Simulation summary

Compound & Symmetry & Theory & Calculated band gap [eV] \\
\hline
NaTaTeO$_6$ & P$\bar{3}$1c & DFT-r2SCAN & 3.11 \\